Compound	Theory	Remark	Thermochemical onset at 0 K [eV]
gas-phase ion-pair formation e⁻ + BaMe2 → BaMe⁺ + CH3⁻ + e⁻	B2GP-PLYP-D3(BJ)//ωB97X-D3(BJ)	not checked against measurements	6.63